Simulation summary

crystal; case; method; remark; result
F-43m phase of AlP with C-for-Al substitution at 6.25% of the Al positions (doping level 1.5×10²¹ cm⁻³); periodic array of neutral dopants, at the undoped r2SCAN lattice, no spin-orbit coupling; TASK on r2SCAN geometries; not checked against measurements; "computed mean energy of the minority-spin impurity band in the gap (above the valence band edge) 2.13 eV; computed bottom of the minority-spin impurity band in the gap (above the valence band edge) 1.93 eV; computed top of the minority-spin impurity band in the gap (above the valence band edge) 2.21 eV; filling of the minority-spin impurity band in the gap 3 %; share on C of the minority-spin impurity band in the gap 25 %; share on C's neighbors of the minority-spin impurity band in the gap 43 %"
GaAlAs2 (P-4m2) at a substitutional C doping level of 1.4×10²¹/cm³ (12.5% of Ga positions); ordered alloy, periodic array of neutral dopants, at the undoped r2SCAN lattice, no spin-orbit coupling; HSE06 on r2SCAN geometries; "not checked against measurements; its carriers are neither clearly free nor bound"; "computed mean energy of the minority-spin impurity band in the gap (above the valence band edge) 1.61 eV; computed bottom of the minority-spin impurity band in the gap (above the valence band edge) 0.89 eV; computed top of the minority-spin impurity band in the gap (above the valence band edge) 1.73 eV; filling of the minority-spin impurity band in the gap 25 %; share on C of the minority-spin impurity band in the gap 20 %; share on C's neighbors of the minority-spin impurity band in the gap 34 %"
4H-SiC (P63mc) with In on 1.56% of the Si sites (7.6×10²⁰ cm⁻³); periodic array of neutral dopants, site beside 4 C (hexagonal), at the undoped r2SCAN lattice, site symmetry 3m, no spin-orbit coupling; LAK on r2SCAN geometries; "not checked against measurements; another form is close in energy, and other methods may prefer it; its carriers are neither clearly free nor bound; the valence band edge is ill-defined"; "computed mean energy of the minority-spin impurity band in the gap (above the valence band edge) 0.13 eV; computed bottom of the minority-spin impurity band in the gap (above the valence band edge) 0.04 eV; computed top of the minority-spin impurity band in the gap (above the valence band edge) 0.23 eV; filling of the minority-spin impurity band in the gap 32 %; share on In of the minority-spin impurity band in the gap 12 %; share on In's neighbors of the minority-spin impurity band in the gap 28 %"
AlSb (F-43m) with Sn replacing 3.12% of the Al atoms (5.4×10²⁰ cm⁻³); periodic array of neutral dopants, at the undoped r2SCAN+rVV10 lattice, no spin-orbit coupling; TASK on r2SCAN geometries; not checked against measurements; "computed mean energy of the minority-spin impurity band in the gap (above the valence band edge) 1.91 eV; computed bottom of the minority-spin impurity band in the gap (above the valence band edge) 1.58 eV; computed top of the minority-spin impurity band in the gap (above the valence band edge) 2.01 eV; filling of the minority-spin impurity band in the gap 8 %; share on Sn of the minority-spin impurity band in the gap 21 %; share on Sn's neighbors of the minority-spin impurity band in the gap 51 %"